Calculated properties

With r2SCAN, we obtain for UCoAl4 (P-62m) a reflectivity for light of wavelength 450 nm of 52 %, a reflectivity for light of wavelength 550 nm of 56 %, a reflectivity for light of wavelength 633 nm of 59 % and a reflectivity for light of wavelength 650 nm of 59 %. With r2SCAN, we obtain for hexagonal Al3NiSn2Y3 (P-62m) a reflectivity for light of wavelength 450 nm of 50 %, a reflectivity for light of wavelength 550 nm of 48 %, a reflectivity for light of wavelength 633 nm of 50 % and a reflectivity for light of wavelength 650 nm of 50 %.